V3Mo3Al2 (R32) by r2SCAN -> reflectance (450 nm) 58 %, reflectance (550 nm) 59 %, reflectance (633 nm) 59 %, reflectance (650 nm) 59 %